Calculated properties

Crystal; System; Method; Remark; 8th largest harmonic eigenfrequency of the guest with the host lattice fixed [1/cm]
one H2O molecule on free-standing graphene with a divacancy whose 4 rim atoms are replaced by O; at the transition state for passing through; r²SCAN+rVV10; within the noise; 64